First-principles data

Task: estimate the GGA-PBEsol result for V8Re in I4/mmm, no. 139.
Answer: density of states within about 0.2 eV of the Fermi level 1.308 states/eV per atom

Q: What does LDA give for Mg5NiIn in P4/mmm, no. 123 ((001)-plane biaxial strain: +0.75%)?
A: The density of states within about 0.2 eV of the Fermi level is 0.401 states/eV per atom.